DFT results

HISS run on Li4CuNCl2 (Immm, #71) finished: calculated VBM–CBM gap = 2.80 eV
GGA-PBEsol run on La8As2PNS3 (C2/m) finished: electronic density of states near the Fermi level (within about 0.4 eV) = 0.611 states/eV per atom, alloy formation enthalpy from the R-3m parent compounds La8P3NS3 and La8As3NS3 = 1.597 meV per atom